Calculated properties

| Compound | Space group | Case | Functional | Remark | Result |
|---|---|---|---|---|---|
| amorphous In-Ga-Zn-O (In:Ga:Zn = 1:3:6) | - | Zn atom (bonded to 4 O; 3.94 Å from the defect) at an O vacancy (charge 0; the missing O was bonded to 2 Ga and 1 Zn; nearest metals Ga at 1.3 Å, Ga at 1.3 Å, Zn at 3.0 Å, Zn at 3.0 Å and Zn at 3.5 Å) | r²SCAN | such values missed their lab check; a learned potential made the glass; includes a lasting rearrangement of the glass | electric quadrupole interaction constant C_Q(⁶⁷Zn) 28.0 MHz; asymmetry parameter η of the electric field gradient tensor 0.54 |
| reaction Ir(SiH3)(CO)3(g) → Ir(CO)3(g) + SiH3(g) | - | - | ωB97M-V//ωB97X-D3(BJ) | not checked against measurements | dissociation energy at 0 K 3.24 eV |
| amorphous HfO2 surface bearing 6.7 OH groups per nm² | - | reaction O-[C3H9Si]* + Hf(OtBu)4 → O-Hf(OtBu)3* + [C3H9Si]OtBu (Hf(OtBu)4 = tetrakis(tert-butoxo)hafnium) at a full inhibitor layer of (dimethylamino)trimethylsilane (bound by SiMe3(NMe2) + H* → SiC3H9* + C2H7N; 2.5 per nm²), less one molecule per cell,, lateral cell area: 1.19 nm² | ωB97M-V//r2SCAN+rVV10 | not checked against measurements; an unconfirmed saddle; one patch of a glass that a learned potential made | energy of the transition state with respect to the separated reactants 0.36 eV |
| the aqueous cleavage of the In-As bond of In(OH)2(H2O)-AsH2 (a cluster model of InAs) by HCl | - | 3 further explicit waters, etchant at 1 mol/L, its parts already together, a path on which the metal first binds the new group | PBE0-D3(BJ)/SMD//B3LYP-D4 | this method missed its lab check; includes the metal's uptake of water; the metal may hold too few waters | relative Gibbs energy of the post-reaction complex (25 °C, separated reactants as zero) -12.0 kJ/mol |
| amorphous In-Ga-Zn-O (In:Ga:Zn = 1:1:2) | - | Zn atom (bonded to 4 O; 3.57 Å from the defect) at an O vacancy (charge 0; the missing O was bonded to 1 In, 1 Ga and 2 Zn; nearest metals Zn at 1.6 Å, In at 1.9 Å, Zn at 2.3 Å, Ga at 2.5 Å and Zn at 3.2 Å) | r²SCAN | such values missed their lab check; a learned potential made the glass; it may ionize in a larger cell; includes a lasting rearrangement of the glass; the sign means little, as η is near 1 | electric quadrupole interaction constant C_Q(⁶⁷Zn) -16.8 MHz; asymmetry parameter η of the electric field gradient tensor 0.96 |
| gas-phase dissociative ionization e⁻ + OSiMe3 → SiMe3⁺ + O + 2 e⁻ | - | parent molecule: trimethylsiloxyl radical | CCSD(T)//ωB97X-D3(BJ) | not checked against measurements | Eth (thermochemical, 0 K) 11.16 eV |
| reaction PtI3(g) + e⁻ → PtI2⁻(g) + I(g) | - | - | PBE0-D3(BJ)//ωB97X-D3(BJ) | not checked against measurements; includes a large, rough spin-orbit shift | Eth (thermochemical, 0 K) -2.02 eV |
| pair of neutral O and Tc atoms in vacuum | - | lowest unrestricted SCF solution located | scalar-relativistic PBE0 | unlike r2SCAN's | twice the total spin projection (2S_z) at 1.5 Å 3 |
| hydroxylated α-Al2O3(0001) surface with 15.3 bridging OH groups per nm² | - | Cl atom (bonded to Si; accepting 2 H bonds from O; one of 2 alike) of intact adsorbed SiH2Cl2, adsorbed at an areal density of 0.73/nm² | r2SCAN ΔSCF on r2SCAN+rVV10 geometries | its lab check passed, but had no case like this; a bond of the surface opens | Cl 2p3/2 XPS binding energy referred to the vacuum level of the surface before adsorption and calibrated to a single measured peak 202.82 eV |
| gas-phase dissociation HfF4(SMe2)⁺ (in loosely held pieces) → HfF4 + Me2S⁺ | - | - | ωB97M-V//ωB97X-D3(BJ) | not checked against measurements | reaction energy for dissociation at 0 K 0.27 eV |
| the reaction Mo((CH3)3CN)2(N(CH3)2)2* + H* → Mo((CH3)3CN)2(N(CH3)2)* + HN(CH3)2* on Si-terminated tetragonal MoSi2(112) | - | - | RPBE//rev-vdW-DF2 | the barrier may be far too high, as the path may not begin at the reactant's lowest pose | reaction barrier referenced to the separately adsorbed reactants 1.57 eV |
| SiH(CH3)3* dissociation into SiH(CH3)2* and CH3* on Ir(111) | - | - | rev-vdW-DF2 | it probably has a faster way to split | stretched Si-C bond length in the TS geometry (bond breaking) 2.82 Å; modulus of the imaginary harmonic frequency of the transition structure on a rigid slab 82 cm-1; q_ads(TS), net Bader charge 0.25 e; zero-point energy correction to the forward activation energy -0.04 eV |
| α-quartz silica | - | V_O-Mg_Si associate, charge -1, spin 1/2, about C1 symmetry, nucleus: O with 2 Si at 1.61 to 1.62 Å, 1.62 Å from the atom with the most spin | r2SCAN on HSE06 geometries | in a test radical the isotropic part was over 25% off the all-electron value | a_iso(¹⁷O) -47.8 MHz; uniaxial hyperfine constant b of the oxygen-17 nucleus (A∥ = a + 2b) -13.1 MHz |
| AlN(10-10) with each surface Al terminated by one F and each surface N by one H | - | etch step *AlF + HCl(g) → *AlF-Cl + H (on 1 N) (HCl splitting its H-Cl bond), periodic slab with a lateral area of 0.93 nm² | HSE06-D3(BJ)//r2SCAN+rVV10 | not checked against measurements; a higher saddle may lie on the way | activation energy from the adsorbed state 2.21 eV; energy of the transition state with respect to the infinitely separated reactants 1.77 eV; Ea,rev 1.18 eV |
| Si2H6* → 2 SiH3* on Si-terminated TaSi2(10-12) | - | - | r2SCAN+rVV10//rev-vdW-DF2 | not checked against measurements; an adsorbate has partly split | ΔrE for separately adsorbed species -0.48 eV |
| mono-I-terminated Si(100)-(2×1) (one I bonded to each dimer atom) | - | etch step (*Si)2(*SiI)SiI + I2(g) → (*Si)2SiI2 + *SiI2 (I2 breaking the Si-Si dimer bond), lateral cell area of 1.18 nm² | r2SCAN+rVV10 | a ligand bridges two atoms, which the equation doesn't show; includes the strain of a crowded layer; other bonds change too | ZPE correction to the reaction energy (separated reactants → product) -0.01 eV |
| gaseous GaMe(dmae) | - | name: (2-dimethylaminoethoxo)(methyl)gallium | ωB97M-V//ωB97X-D3(BJ) | - | Ga 4p weight in the excess-electron MO of the relaxed anion 34 %; Ga 4s weight in the excess-electron MO of the relaxed anion 31 %; C 2p weight in the excess-electron MO of the relaxed anion 18 %; O 2p weight in the excess-electron MO of the relaxed anion 5 %; C 2s weight in the excess-electron MO of the relaxed anion 4 %; contribution from outside the free atoms' occupied shells to the extra electron's orbital in the optimised anion 5 % |
| the aqueous cleavage of the Si-Si bond of Si(SiH3)2(OH)-SiH3 (a cluster model of silicon) by F⁻ | - | 2 further explicit waters, etchant at 1 mol/L, associative path | DLPNO-CCSD(T)/CBS//B3LYP-D4 plus ωB97M-V/SMD solvation | this method missed its lab check | ΔG‡ at 25 °C (maximum rise in G from the reactants or any prior minimum) 54.6 kJ/mol; log10 of the reaction rate per bond in 1/s from the Eyring equation at 25 °C with 1 M etchant 3.2 |
| formation of cyclo[C(CH2CH3)CH2CH2CH2CH2CH]* and H* from cyclo[C(CH2CH3)CH2CH2CH2CH2CH2]* on the Ru(10-11) facet | - | - | non-spin-polarized r2SCAN+rVV10//rev-vdW-DF2 in VASP | the same calculation in rev-vdW-DF2 missed its lab check; these minima needn't be the lowest | ΔE‡_fwd relative to the local minimum adjoining the TS on the reactant side 0.011 eV; ETS − E(local minimum just after the TS) 0.559 eV |
| gas-phase dissociation BMe2(NH3) → BMe2 + NH3 | - | - | CCSD(T)//ωB97X-D3(BJ) | not checked against measurements | dissociation energy at 0 K 0.82 eV |
| clean (110) facet of W | - | reaction [CH2O]* + HfI4 → I* + [CH2O]HfI3* at a full inhibitor layer of trimethoxy(propyl)silane (bound by Si(nPr)(OMe)3 → SiC5H13O2* + CH2O* + ½ H2; 2.0 per nm²), lateral cell area: 1.48 nm² | rev-vdW-DF2//r2SCAN+rVV10 | not checked against measurements | energy change of reaction from isolated reactants to adsorbed products -1.06 eV |
| vacancy-compensated Al-doped Hf0.5Zr0.5O2 (monoclinic, P21/c) with 12.5% Al on cation sites and 3.12% vacancies on O sites | - | polar-phase (001) in-plane lattice, ε∥ = -2%, this phase in its lowest-energy epitaxial orientation, single quasirandom Hf14Zr14Al4O62 supercell | r2SCAN+rVV10 | - | crystal volume per cation-sublattice site 32.84 Å3; mean in-plane stress (tensile positive) -6.7 GPa |
| N_O substitution in the TaN(001)/amorphous Al2O3/TaN(001) sandwich containing 4.8 extra O per nm² | - | interface 1, 2.1 Å from the electrode's outermost plane, site bonded to 2 Al and 1 Ta, 8.0×10¹³ /cm² | r²SCAN | one site in one model | Bader electron transfer from the defect to the electrode -0.21; nearest-neighbour distance of the N atom (N–Ta) 1.79 Å; Bader charge on N -1.70 e |
| H-terminated Si0.5Ge0.5(001)-(2×1), pseudomorphically strained to Si (−2.0%) | - | reaction H* + H* → H2(g) (recombinative desorption) at neighbouring atoms of two dimers in one row (Ge-H and Ge-H), 2.36 nm² slab cell | r2SCAN+rVV10 | this method missed its lab check on barriers; no saddle was found; one random arrangement of the alloy | Ea 1.75 eV |
| the aqueous cleavage of the Si-O bond of Si(OH)2F-OH by HF | - | 3 further explicit waters, etchant at 1 mol/L, associative path | PBE0-D3(BJ)/SMD//B3LYP-D4 | this method missed its lab check; in ωB97M-V/SMD it lies below a neighboring minimum, so is no barrier from that side | Gibbs free energy of the second transition state (H transfer) relative to the separated reactants at 25 °C 19.9 kJ/mol |
| O vacancy near the amorphous Al2O3/amorphous In3GaZn2O8 interface | - | distance from interface 1 into the amorphous Al2O3: 2.2 Å | TASK | one site in one model; one charge is only metastable; a nearby site is lower; a lower state of another sort isn't counted; a lower structure may be missing; the same calculation in HSE06 missed its lab check | (+2/+1) charge transition level above the VBM of amorphous In3GaZn2O8 2.58 eV; (+2/0) charge transition level above the VBM of amorphous In3GaZn2O8 2.24 eV |
| the gas-phase reaction SiH2(OMe2) → SiH2 + Me2O | - | - | ωB97M-V//PBE0-D3(BJ) | not checked against measurements | bond strength as the dissociation enthalpy at T = 298 K 85.0 kJ/mol; G(products) − G(reactants) at 298 K and 1 bar 44 kJ/mol; G(products) − G(reactants) at 500 K and 1 bar 16 kJ/mol; G(products) − G(reactants) at 700 K and 1 bar -11 kJ/mol |
| monoclinic zirconia | P2_1/c, no. 14 | - | r²SCAN | - | zirconium–oxygen separation for the 4th to 5th closest neighbouring oxygen atoms 2.17 Å; Zr–O stretching force constant for the 4th to 5th nearest O atoms 3.2 eV/Å²; distance between Zr and its 6th closest O neighbour 2.26 Å; bond-stretching force constant k between Zr and its 6th closest O atom 1.2 eV/Å²; distance between Zr and its 7th closest O neighbour 2.26 Å; bond-stretching force constant k between Zr and its 7th closest O atom -0.1 eV/Å² |
| substitutional In at the Nb site 0.7 Å below the Si-terminated NbSi2(10-12) surface | - | In shifts off the site during geometry optimization | rev-vdW-DF2 | this method missed its lab check on pure metals | reaction energy of In-for-Nb substitution by InH3 gas, with 3/2 H2(g) and solid Nb as by-products -0.73 eV; energy of the impurity at this site relative to the same kind of site 4.1 Å deep (negative means more stable here) -2.80 eV |
| pair of neutral Si and Sc atoms in vacuum | - | lowest state found, classical two-body scattering using the repulsive portion of V(R), COM collision energy | scalar-relativistic ωB97M-V | not checked against measurements | σm at 100 eV 3.26 Å²; σm at 300 eV 1.85 Å²; σm at 1000 eV 0.800 Å²; σm at 3000 eV 0.352 Å² |
| gas-phase ligand exchange MoH2Cp2 + AlCl3 → MoH2CpCl + AlCpCl2 | - | - | ωB97X-D3(BJ) | - | Mo-Cl distance (new bond, first product) 2.25 Å; Mayer bond order of the new Mo-Cl bond in the first product 0.99; Hirshfeld partial charge on the Mo atom of the first product 0.41 e; d(Al–C) of the new bond in the second product 2.19 Å; Al–C Mayer bond order in the second product (new bond) 2.18; Al Hirshfeld charge (product 2) 0.46 e |
| Ge-doped polar orthorhombic (Pca2_1) ZrO2 with Ge on 3.12% of the cation sites and uncompensated vacancies on 1.56% of the O sites | - | 0 GPa, one Zr31GeO63 quasirandom supercell, spatially uniform +P to −P switching, tetragonal pathway | r2SCAN+rVV10 | this method missed its lab check; real films switch at far lower fields | intrinsic Ec from the steepest slope of the path (forward) 11.1 MV/cm; ideal coercive field from the steepest point of the switching energy profile, backward 5.9 MV/cm |